Computed values

rhombohedral MoTa4 (space group R-3m), (10-11) surface, film 11.5 angstroms in thickness | DFT (r2SCAN) | mean distance to the nearest neighbour: 2.719 Å | distance between the film's outermost nuclei: 10.25 Å | shortest distance between two atoms: 2.633 Å
hexagonal B3Ru2 (space group P63/mmc), Zr substitutional on Ru (Zr_Ru), on 1 of 16 sublattice sites | optB86b-vdW (remark: doubtful: it includes the strain energy of another functional's geometry) | substitution energy: 0.97 eV